Computed values

## SrTiO$_3$(001) (tetragonal, SrO-terminated), bare before adsorption of 0.8 HF per nm², 1.21 nm^2 surface supercell
r²SCAN+rVV10 results
remark: from a provisional projection
mean ICOHP of the intact back bonds to Sr, Ti before the modification (surface O bonded to 1 H of the added atoms): -1.90 eV
mean ICOHP of the intact back bonds to Sr, Ti after the modification (surface O bonded to 1 H of the added atoms): -0.96 eV